DFT results

reaction RuO(dmpd)* → RuO* + dmpd* on Ru(10-15), dmpd: 2,4-dimethylpentadienyl | harmonic transition-state theory on RPBE//rev-vdW-DF2 | 200 °C forward rate constant, log10(k/s⁻¹): 9.9 | 300 °C forward rate constant, log10(k/s⁻¹): 10.4 | 400 °C forward rate constant, log10(k/s⁻¹): 10.7 | log10 of the backward rate constant in site⁻¹ s⁻¹ at 300 °C and unit coverages: 3.1
elementary step SiCl2I* → SiClI* + Cl* over the silicon-terminated (021) facet of C49-phase TiSi2 (axis convention a < c < b) | harmonic transition-state theory on rev-vdW-DF2 (remark: this method missed its lab check on barriers; the surface itself rearranges; a bond is so stretched that an adsorbate may be little more than its pieces; the barrier may be far too high, as the path may not begin at the reactant's lowest pose) | 200 °C forward rate constant, log10(k/s⁻¹): 6.9 | 300 °C forward rate constant, log10(k/s⁻¹): 8.0 | 400 °C forward rate constant, log10(k/s⁻¹): 8.7